{"compound": "monoclinic TaRh", "space_group": "P2/m", "method": "GGA-PBEsol", "volumetric mass density [g/cc]": 15.28, "mean nearest-neighbor separation [Å]": 2.730, "lattice constant a [Å]": 4.817, "lattice constant b [Å]": 2.822, "c-axis lattice parameter [Å]": 7.047, "β angle of the conventional unit cell [°]": 105.0}